First-principles data

Formula, Space group, Case, Theory, Remark, ΔE_sub [eV]
Fe-Co-Ga compound FeCo₄Ga₃, "R3̄m, rhombohedral", "substitutional Ir on the Co site (IrCo) (8-fold site), 1 of 16 replaced", PET-OMat-S (machine-learned potential), -, 0.01
Cu2CdSiSe4, Pmn21, "O substituting for Se (site 2 of 3), 1 in 16", GAM, doubtful: it includes the strain energy of another functional's geometry, -1.74
ordered Cd₀.₅Zn₀.₅I₂, "P4̄m2, tetragonal", "substitutional Br on the I site (BrI) (next to 2 Cd), 1 of 16 replaced", MACE-MPA-0+D3(BJ) (machine-learned potential), -, -0.30
scheelite-type SrCrO₄, -, "substitutional W on the Cr site (WCr), 1 of 4 replaced", HSE, -, -2.83
L12 TaRh₃, -, "substitutional Sn on the Ta site (SnTa), 1 of 8 replaced", HSE, -, 1.19
ordered Sc₀.₅Al₀.₅N, "Pm, monoclinic", "substitutional P on the N site (PN) (site 3 of 6), 1 of 12 replaced", HSE, doubtful: it includes the strain energy of another functional's geometry, 4.36
Fe11Si5, Pm-3m, "Ru substituting for Si (site 3 of 3), 1 in 10", SevenNet-l3i5 (machine-learned potential), -, 2.30
HPbSeBr, C2/m, "I substituting for Br, 1 in 6", SevenNet-l3i5 (machine-learned potential), doubtful: it includes the strain energy of another functional's geometry, 0.37